compound, symmetry, system, functional, remark, result
Ta(CH3)Cl2(a) → Ta(CH3)Cl(a) + Cl(a) on the Al-terminated (110) face of Al3Ta, -, -, r2SCAN+rVV10//rev-vdW-DF2, the same calculation in rev-vdW-DF2 missed its lab check, activation barrier from the adsorbed reactant 0.58 eV
transition structure for formation of RhH(CH2CHCH2)2 and CH2CHCH2SiH2SiH3 via gas-phase ligand exchange of Rh(CH2CHCH2)3 with Si2H6, -, on the S = 0 spin surface, ωB97X-D3(BJ), -, Rh-C distance (breaking bond) 2.41 Å; Rh-C Mayer bond order (breaking bond) 0.29; Si-H distance (breaking bond) 2.25 Å; Si-H Mayer bond order (breaking bond) 0.10; Rh-H distance (forming bond) 1.55 Å; Rh-H Mayer bond order (forming bond) 0.69
reaction Co(acac)3(g) + SiH3N(CH3)2(g) → CoSi(s) + 2 CH2CCHCCH(g) + HCN(g) + 6 CO(g) + 21/2 H2(g), -, acac: acetylacetonate, RPBE//rev-vdW-DF2, "this method missed its lab check, putting depositions too far uphill", electronic reaction energy 16.42 eV; reaction free energy with each gas at 1 bar (200 °C) 1.60 eV; reaction free energy with each gas at 1 bar (300 °C) -0.93 eV; reaction free energy with each gas at 1 bar (400 °C) -3.47 eV
α-Al2O3, -, "C_O–N_O pair, charge +1, spin 1, about C1 symmetry, nucleus: Al with 5 O at 1.86 to 1.98 Å and 1 N at 1.96 Å, 2.76 Å from the atom with the most spin", HSE06, the ground state is unsure; the isotropic part lacks core polarization, principal ²⁷Al hyperfine value (smallest in size) 34.3 MHz; principal ²⁷Al hyperfine value (middle in size) 34.6 MHz; principal ²⁷Al hyperfine value (largest in size) 43.3 MHz
gas-phase ion-pair formation e⁻ + Mo(dmae)2 → Mo(dmae)⁺ + dmae⁻ + e⁻, -, dmae: 2-dimethylaminoethoxo, r2SCAN-D4//ωB97X-D3(BJ), not checked against measurements; a ground state's spin is unsure, thermochemical threshold energy at 0 K 8.52 eV
MgO, Fm-3m, "point defect O_i, charge -2, atom: Mg with 7 O at 1.83 to 2.43 Å, 1.8 Å from the defect", HSE06 ΔSCF on r2SCAN geometries, "such values missed their lab check, which had only other elements; the frozen core may make Mg's shifts 10 to 20% too large", core-level Mg 2p binding-energy shift (relative to the perfect crystal) -1.53 eV
amorphous oxide with a metal composition of In:Ga:Zn = 3:1:2, -, "Zn atom (bonded to 4 O; 2.95 Å from the defect) at an O vacancy holding two H (charge 0; as two H on metals; the missing O was bonded to 2 In and 1 Ga; nearest metals In at 1.8 Å, Ga at 2.1 Å, In at 2.4 Å, Ga at 3.1 Å and Zn at 3.4 Å)", r2SCAN, such values missed their lab check; a learned potential made the glass; includes a lasting rearrangement of the glass, quadrupole coupling C_Q of ⁶⁷Zn 27.0 MHz; field-gradient asymmetry η 0.89
"breaking of the Si-N bond in a cluster model of SiCN, Si(NH2)3-NHCH3, on reaction with H3PO4 in the aqueous phase", -, "3 added explicit waters, c(etchant) = 1 mol/L, associative path instead of the lowest path located", ωB97M-V/SMD//B3LYP-D4, this method missed its lab check; ωB97M-V's Si-N barriers are far below those from measured etch rates, Gibbs energy barrier at 25 °C (largest rise from the reactants or any minimum reached first) 49.2 kJ/mol
Al, Fm-3m, interstitial B, r2SCAN, not checked against measurements, formation energy relative to that of B's most stable site 0.00 eV
"hydroxylated monoclinic ZrO2(-111), with 4.5 bridging OH per nm²", -, "reaction C4H12NOSi* + H2O → C4H13NOSi + OH* at a full inhibitor layer of bis(dimethylamino)dimethylsilane (bound by SiMe2(NMe2)2 + H* → SiC4H12N* + C2H7N; 2.3 per nm²), 1.33 nm² cell", r2SCAN+rVV10, this method missed its lab check on layers' densities and losses, reaction energy (from the separated reactants to the adsorbed products) -0.24 eV; reaction energy (from the separated reactants to the separated products) 1.16 eV; desorption energy of the gaseous product 1.40 eV
magnesium- and tantalum-doped TiO2 anatase (2 Mg and 4 Ta in place of titanium in 12 formula units), -, "space group P-1, lowest-energy configuration sampled, fully relaxed at zero pressure, a ≤ b in the parent anatase frame, single domain, strain held fixed, 0 K", PBEsol, the same calculation in r2SCAN+rVV10 missed its lab check, mean static permittivity 36.8; static permittivity along a 49.4; static permittivity along b 41.0; static permittivity along c 20.1
CHC(C)NH2 on Co(0001), -, -, rev-vdW-DF2, -, net Bader charge on the adsorbate -0.79 e; work function change on adsorption (one adsorbate per 0.85 nm²) -1.05 eV; highest harmonic wavenumber of the adsorbate 3562 cm-1